{"formula": "melt-quenched amorphous In0.3Sn0.27Ge0.26Zn0.17O1.68", "xc": "r²SCAN+rVV10", "remark": "a learned potential made the glass", "density ρ [g/cm^3]": 5.964, "modulus of elasticity in tension [GPa]": 100.163, "average number of nearest neighbors per cation": 5.239, "bond length (mean) [angstrom]": 2.030, "energy of formation [eV atom⁻¹]": -1.736}